DFT results

We ran DFT-r2SCAN on ordered Ge<sub>0.5</sub>Si<sub>0.5</sub>O<sub>2</sub> (space group No. 109) and found that its density is 5.34 g/cm³, its energy above competing phases is 97 meV/atom and its cohesive energy is 5.64 eV/atom.
We ran DFT-r2SCAN on Li2TlBO3 (space group P-1) and found that its density is 4.82 g/cm³, its energy above competing phases is 26 meV/atom and its cohesive energy is 4.92 eV/atom.
We ran DFT-r2SCAN on In<sub>2</sub>AlN<sub>3</sub> (space group No. 36) and found that its density is 6.08 g/cm³, its energy above competing phases is 12 meV/atom and its cohesive energy is 4.39 eV/atom.
We ran r2SCAN+U+rVV10 on CsMnI3 (space group P63/mmc) and found that its density is 4.77 g/cm³ and its energy above competing phases is -18 meV/atom.
We ran vdW-DF-cx on Bi<sub>2</sub>ScO<sub>4</sub>Br (space group No. 123) and found that its density is 7.80 g/cm³.
When LaMo<sub>4</sub>P<sub>12</sub> (space group No. 204) is calculated with DFT-PBE, the density is 5.03 g/cm³, the energy above competing phases is 332 meV/atom, the cohesive energy is 4.45 eV/atom and the states at Fermi level is 0.74 per eV per atom.
When (CNCl)<sub>2</sub>(CO<sub>2</sub>) (space group No. 12) is calculated with r2SCAN+D4, the density is 1.68 g/cm³ and the energy above competing phases is 310 meV/atom.
When Ca2Fe2O5 (Pnma) is measured, the density is 3.98 g/cm³. When Ca2Fe2O5 (space group P21/m) is calculated with r2SCAN+U, the density is 4.10 g/cm³ and the energy above competing phases is 84 meV/atom.
We ran DFT-r2SCAN on CeNi<sub>4</sub>Cd (space group No. 216) and found that its density is 9.41 g/cm³, its energy above competing phases is -19 meV/atom, its cohesive energy is 4.25 eV/atom and its states at Fermi level is 0.36 per eV per atom.
When MgGeF<sub>6</sub> (space group No. 148) is calculated with DFT-r2SCAN, the density is 3.68 g/cm³, the energy above competing phases is -122 meV/atom and the cohesive energy is 4.50 eV/atom.
We ran DFT-r2SCAN on LiCo2Ge (space group Fm-3m) and found that its density is 7.61 g/cm³, its energy above competing phases is 95 meV/atom, its cohesive energy is 3.80 eV/atom and its states at Fermi level is 0.33 per eV per atom.
When LuCu<sub>3</sub>BeS<sub>4</sub> (space group No. 9) is calculated with DFT-r2SCAN, the density is 5.41 g/cm³, the energy above competing phases is 88 meV/atom and the cohesive energy is 4.46 eV/atom.
When C20Sb3O2F5 (space group P1) is calculated with r2SCAN+rVV10, the density is 3.05 g/cm³, the energy above competing phases is 37 meV/atom and the cohesive energy is 6.45 eV/atom.
We ran DFT-r2SCAN on SmMg3N3 (space group R3m) and found that its density is 4.62 g/cm³.
When Lu<sub>2</sub>Mo<sub>3</sub>O<sub>12</sub> (space group No. 81) is calculated with r2SCAN+D4, the density is 6.35 g/cm³ and the energy above competing phases is 78 meV/atom.
When Mg<sub>3</sub>Fe<sub>9</sub>Cr<sub>4</sub>O<sub>24</sub> (space group No. 1) is calculated with DFT-r2SCAN, the density is 4.69 g/cm³, the energy above competing phases is 65 meV/atom and the cohesive energy is 5.23 eV/atom.
We ran r2SCAN+rVV10 on FeRh2O4(OH) (space group Imm2) and found that its density is 6.33 g/cm³, its energy above competing phases is 59 meV/atom and its cohesive energy is 4.84 eV/atom.
When GdAu<sub>2</sub>Ge<sub>2</sub> (space group No. 139) is calculated with DFT-r2SCAN, the density is 11.59 g/cm³, the energy above competing phases is 53 meV/atom, the cohesive energy is 4.22 eV/atom and the states at Fermi level is 0.26 per eV per atom.
We ran DFT-r2SCAN on bromosodalite (Na<sub>4</sub>Al<sub>3</sub>Si<sub>3</sub>O<sub>12</sub>Br) and found that its density is 2.47 g/cm³, its energy above competing phases is -23 meV/atom and its cohesive energy is 5.70 eV/atom.
When KMo<sub>2</sub>Br<sub>7</sub> (space group No. 59) is calculated with r2SCAN+rVV10, the density is 4.52 g/cm³, the energy above competing phases is 95 meV/atom and the cohesive energy is 3.26 eV/atom.
When CaNi<sub>12</sub>B<sub>6</sub> (space group No. 166) is calculated with DFT-r2SCAN, the density is 7.12 g/cm³, the energy above competing phases is -58 meV/atom, the cohesive energy is 5.36 eV/atom and the states at Fermi level is 0.45 per eV per atom.
We ran DFT-r2SCAN on Pb<sub>2</sub>BrClF<sub>2</sub> (space group No. 99) and found that its density is 7.29 g/cm³, its energy above competing phases is 3 meV/atom and its cohesive energy is 3.62 eV/atom.
When Ag<sub>3</sub>Mn<sub>2</sub>F<sub>7</sub> (space group No. 8) is calculated with r2SCAN+U, the density is 5.72 g/cm³ and the energy above competing phases is 49 meV/atom.
In experiments on HfSi (Pnma), the density is 10.27 g/cm³ (FeB type). When FeB-type HfSi (space group No. 62) is calculated with DFT-PBE, the density is 9.99 g/cm³, the energy above competing phases is -73 meV/atom, the cohesive energy is 6.30 eV/atom and the states at Fermi level is 0.21 per eV per atom.
When SmCd<sub>3</sub> (space group No. 194) is calculated with DFT-PBEsol, the density is 8.78 g/cm³ and the states at Fermi level is 0.52 per eV per atom.
When Fe<sub>2</sub>Ga<sub>2</sub>GeN<sub>5</sub> (space group No. 5) is calculated with DFT-r2SCAN, the density is 5.75 g/cm³, the energy above competing phases is 57 meV/atom, the cohesive energy is 4.57 eV/atom and the states at Fermi level is 0.60 per eV per atom.
When CsCaCl3 (Pm-3m) is measured, the density is 2.9 g/cm³. We ran r2SCAN+rVV10 on cubic perovskite CsCaCl3 (space group Pm-3m) and found that its density is 3.00 g/cm³, its energy above competing phases is -19 meV/atom and its cohesive energy is 4.06 eV/atom.
We ran r2SCAN+rVV10 on Mg<sub>2</sub>HgAs<sub>2</sub> (space group No. 156) and found that its density is 6.17 g/cm³, its energy above competing phases is 96 meV/atom and its cohesive energy is 2.53 eV/atom.
When BaZnGe (space group No. 194) is calculated with DFT-r2SCAN, the density is 5.48 g/cm³, the energy above competing phases is -64 meV/atom and the states at Fermi level is 0.18 per eV per atom.
When CsMn2P2 (space group I4/mmm) is calculated with DFT-PBE, the density is 4.70 g/cm³, the energy above competing phases is 18 meV/atom, the cohesive energy is 3.59 eV/atom and the states at Fermi level is 0.62 per eV per atom.
We ran DFT-PBE on Ta<sub>4</sub>VSi<sub>3</sub> (space group No. 140) (non-spin-polarized) and found that its density is 11.56 g/cm³, its cohesive energy is 7.09 eV/atom and its states at Fermi level is 0.43 per eV per atom.
In experiments on Ga2O3 (alpha, R-3c), the density is 6.44 g/cm³. In experiments on Ga2O3 (β, monoclinic, C2/m), the cohesive energy is 4.9031 eV per atom (0 K). When Ga<sub>2</sub>O<sub>3</sub> (space group No. 62) (non-spin-polarized) is calculated with DFT-PBE, the density is 6.12 g/cm³ and the cohesive energy is 4.41 eV/atom.